1. Ba2BiTaO6 [R-3]: r²SCAN median optical transition energy 7.085 eV
2. C$_{5}$H$_{8}$Te$_{3}$ [C2/c, no. 15], pressure: 4 GPa: rVV10 V/N 12.2 Å^3/atom